DFT results

crystal & system & theory & remark & vacuum-level shift upon adsorption (vs. the adsorbate-free surface) [eV] \\
\hline
fluorinated monoclinic HfO$_{2}$($\bar{1}$11) surface (18.3 F/nm²) & intact adsorbed ZrCl4, coverage 0.76 per nm² & r2SCAN on r2SCAN+rVV10 geometries & the surface is metastable, as it has a lower form; partly dissociated, with a bond stretched by over 18% & 0.42 \\